When hexagonal Ba2Zn2SiSn in P-6m2, #187 is calculated with DFT-HSE06, the elastic stiffness constant C33 is 58.05 GPa, the elastic stiffness constant C44 is 28.76 GPa, the Poisson's ratio (Hill) is 0.219, the vL (polycrystal) is 3.933 km/s, the polycrystalline shear wave velocity is 2.359 km/s and the Debye temperature from elastic constants is 251.1 K. When tetragonal AlZr3Ti2 in P4/mmm, #123 is calculated with DFT-PBEsol, the elastic stiffness constant C33 is 133.6 GPa, the elastic stiffness constant C44 is 61.54 GPa, the ħω_p (directional average) is 4.262 eV, the Drude plasma frequency for light polarized in the basal plane is 4.706 eV, the c-axis Drude plasma frequency is 3.194 eV and the (ρλ)_avg over directions is 9.293 10⁻¹⁶ Ω m².